DFT results

- GeSi [R-3m, No. 166], (10-10) facet, 4.6 Å film with H-terminated surfaces: GGA-PBE surface energy relative to the bulk and H2 molecules 0.335 J/m²
- Ge [Ia-3], (110) surface, 9.8 Å film, hydrogen-capped: GGA-PBE (remark: doubtful: it includes the strain energy of another functional's geometry) surface energy relative to the bulk and H2 molecules 0.440 J/m²
- diamond cubic Si [Fd-3m, No. 227], (001) facet, 16.3 Å film with H-terminated surfaces: LDA (remark: doubtful: it includes the strain energy of another functional's geometry) surface energy relative to the bulk and H2 molecules 0.337 J/m²